First-principles data

Compound  Space group  System  Method  Remark  Result
Sn3PbGe4Si4  Cm  +1% uniaxial strain along [010]  PBEsol  -  DOS within ~0.4 eV of E_F 0.068 states/eV per atom; ΔE vs. the undeformed cell 0.708 meV per atom; uniaxial stress (+ tensile, − compressive) 0.938 GPa
BaPbSn2O6  P4/mmm  -  SevenNet-l3i5 (machine-learned potential)  without LO-TO splitting  highest Γ-point phonon frequency 667 cm⁻¹
Pt4Bi7Sb  R3  -  PBEsol  -  cell volume per atom 25 A^3/atom
platinum  Fm-3m  -  r2SCAN  -  DOS within ~0.2 eV of E_F 1.774 states/eV per atom; average Fermi velocity 4.274 10⁵ m/s